Computed values

| compound | space group | system | lab value | functional | remark | E_f [eV per atom] |
|---|---|---|---|---|---|---|
| trigonal ZnAg2SiS4 | P-3m1, No. 164 | - | - | PBE+D3(BJ) | - | -0.26 |
| orthorhombic VTiSi4 | Amm2, No. 38 | - | - | PET-OMat-S (machine-learned potential) | - | -0.43 |
| YAl2N3 | C2/c | - | - | PET-OMat-S (machine-learned potential) | - | -1.21 |
| tetragonal Y2LuLaO6 | I-42m, No. 121 | - | - | r2SCAN meta-GGA | - | -3.46 |
| rhombohedral Bi6LiSe8 | R-3, No. 148 | - | - | PET-OMAD-S (machine-learned potential) | - | -0.34 |
| Ni2Ge | P63/mmc | - | Ni2Ge (Pnma): formation enthalpy = -111 kJ/mol | r2SCAN meta-GGA | - | -0.25 |
| orthorhombic Nb2O5 (diniobium pentoxide) | Pmmn, No. 59 | - | Nb2O5 (phase not stated): formation enthalpy = -462.96 kcal/mol (298 K) | DFT (PBEsol) | - | -2.70 |
| beta-trigermanium tetranitride | P6_3/m, No. 176 | - | Ge3N4 (phase not stated): formation enthalpy = -15.7 kcal/mol (298 K) | PW91 | - | 0.00 |
| Ge3As4 | P63/m | - | - | DFT (PBEsol) | - | 0.22 |
| rhombohedral AlY3O6 | R3, No. 146 | - | - | SevenNet-0 (machine-learned potential) | - | -3.35 |
| orthorhombic Pb3Ge5 | Pmm2, No. 25 | - | - | LAK | doubtful: it includes the strain energy of another functional's geometry | 0.22 |
| tetragonal Al2MnReSi2 | P-4m2, No. 115 | - | - | PET-OMat-S (machine-learned potential) | not the ground state | -0.24 |
| h-boron nitride | P6_3/mmc, No. 194 | - | formation enthalpy = -254.4 kJ/mol (hexagonal, 298 K) | DFT (PBE) | doubtful: it includes the strain energy of another functional's geometry | -1.23 |
| CrOCl (chromium(III) oxide chloride) | - | 2D form | - | DFT (PBEsol) | - | -1.60 |
| rhombohedral ordered AlSb0.5As0.5 | R3m, No. 160 | - | - | PET-OMat-S (machine-learned potential) | - | -0.28 |
| EuRh2Ga | P63/mmc | - | - | PBE+U | - | -0.59 |